DFT results

Crystal; Symmetry; Functional; Remark; ΔE_mix vs. P4/nmm KCaAs and P4/nmm KCaBi [meV per atom]
K4Ca4BiAs3; #107; AM05; doubtful: it includes the strain energy of another functional's geometry; 7.900